film of cubic CaS(100) on tetragonal Cu2CdGeSe4(001) by r²SCAN+rVV10 → work of separation 0.677 J/m², shortest distance across 2.27 Å, interface dipole -0.835 eV
La0.5Bi0.5Al0.25Sc0.75O3/KTaO3 on SrTiO3(001) by a dielectric-dependent hybrid + spin-orbit coupling (remark: this method failed a lab check: barrier for electrons) → electron barrier from the first layer into the second -0.980 eV